Formula & System & Functional & Remark & Nuclear quadrupole interaction constant C_Q(¹¹⁵In) [MHz] & Electric field gradient asymmetry parameter \\
\hline
glassy InGaZnO4 & In atom (bonded to 5 O and 1 H; to 6 O without the defect; 2.32 Å from the defect) at an O vacancy holding two H (charge +2; as one H on metal and a hydroxyl; the missing O was bonded to 3 In and 1 Zn; nearest metals In at 1.8 Å, Zn at 2.0 Å, In at 2.4 Å, In at 2.6 Å and Ga at 3.5 Å) & r²SCAN & such values missed their lab check, which had only other elements; a learned potential made the glass; includes a lasting rearrangement of the glass & -195 & 0.44 \\